First-principles data

Within HSE06, rhombohedral KAsF6 in R-3m, no. 166 is found to have a calculated least direct gap of 7.96 eV and a calculated band gap with spin-orbit coupling of 7.96 eV.

monoclinic C2H7NO2S in P21/c, no. 14 was studied in HSE06, where its calculated least direct gap equals 7.41 eV and its calculated band gap with spin-orbit coupling equals 7.32 eV.

K2Pb(BO3)2 in R-3m was studied in HSE06, where its calculated least direct gap equals 2.06 eV, its calculated band gap with spin-orbit coupling equals 2.09 eV and its calculated least direct gap with spin-orbit coupling equals 2.09 eV.

Within r2SCAN+rVV10, C10H14CuN2O6Se in P-1 is found to have a calculated least direct gap of 1.89 eV.